{"compound": "C6H6N2O2", "space_group": "P21/c", "method": "r²SCAN+rVV10", "electron effective mass perpendicular to the bc plane [mₑ]": 2.5, "effective electron mass in the b direction [mₑ]": 5.3, "electron effective mass along c [mₑ]": 12}
{"compound": "La1 Mg3 Y2", "space_group": "P4/mmm, No. 123", "method": "r2SCAN", "Drude plasma frequency [eV]": 2.76, "root mean square (RMS) electron velocity on the Fermi surface [×10⁵ m/s]": 2.59, "λ × ρ_0 [×10⁻¹⁶ Ω m²]": 18.7, "lowest plasma frequency ω_p [eV]": 2.68, "largest principal plasma frequency [eV]": 2.91, "resistivity × MFP along the best axis [×10⁻¹⁶ Ω m²]": 17.3}
{"compound": "C9H8Br2O3", "space_group": "P21, No. 4", "method": "r²SCAN+rVV10", "second-order elastic constant C46 [GPa]": -2.0}
{"compound": "Ni1 Pd6 Zn1", "space_group": "P4/mmm, No. 123", "method": "r2SCAN", "mean net atomic charge of Ni from Bader analysis [e]": 0.39, "mean net atomic charge of Pd from Bader analysis [e]": -0.16, "mean net atomic charge of Zn from Bader analysis [e]": 0.57}